Computed values

compound & space group & system & method & workfunction [eV] \\
\hline
WC-type MoP & - & (11$\bar{2}$0) slab, film 9.6 angstroms in thickness & DFT (LDA) & 4.78 \\
AgAl & P$\bar{6}$m2 & (11$\bar{2}$0) slab, film 8.8 angstroms in thickness & DFT-PBE & 4.11 \\
W$_{2}$NbS$_{4}$Se$_{2}$ & Cm & isolated sheet, layer number N = 1 & optB88-vdW & 5.76 \\
CrB-type CaSi & Cmcm & (001) slab, film 13.5 angstroms in thickness & DFT (LDA) & 3.46 \\